Simulation summary

| crystal | symmetry | functional | Neel temperature [K] | T_MF [K] | Weiss constant θ [K] | spin-wave bandwidth [meV] | largest spin-wave velocity [km/s] | lowest magnon velocity [km/s] |
|---|---|---|---|---|---|---|---|---|
| Gd2NF3 | Ibam, No. 72 | r²SCAN | 4.1 | 9.0 | -10 | 0.60 | 0.19 | 0.12 |